Calculated properties

| formula | space group | method | efficiency of one zone of a flat lens at a wavelength of 532 nm [%] |
|---|---|---|---|
| La2ZrTiO4N2 | P21, no. 4 | Meep, on r2SCAN with the gap of HSE06 | 36 |
| LiLa3Y3Al3Se14 | P3, no. 143 | Meep, on r2SCAN+rVV10 with the gap of HSE06 | 80 |
| ZrTiNb2O6N2 | P-1, no. 2 | Meep, on r2SCAN with the gap of HSE06 | 74 |
| GeSi7C8 | P63mc, no. 186 | Meep, on r2SCAN with the gap of HSE06 | 67 |
| Tl2Ta3NbO11 | C2/c, no. 15 | Meep, on r2SCAN with the gap of HSE06 | 66 |
| β-TeO2 | Pbca | Meep, on r2SCAN with the gap of HSE06 | 37 |